{"compound": "cubic CsHgCl3", "space_group": "Pm-3m", "system": "+1.5% [110] uniaxial strain", "method": "GGA-PBE", "density [g/cm³]": 4.613, "mean distance to the nearest neighbour [Å]": 2.920, "shortest distance from Hg to its first shell of neighbours [Å]": 2.690, "longest distance from Hg to its first shell of neighbours [Å]": 2.713, "mean transverse strain [%]": -0.493}
{"compound": "SrTiO3", "space_group": "Pm-3m", "system": "on the lattice of SrHfO3", "observed": "unstrained SrTiO3 (Pm-3m): bulk modulus = 174.1 GPa (adiabatic)", "method": "GGA-PBE", "bulk modulus [GPa]": 78}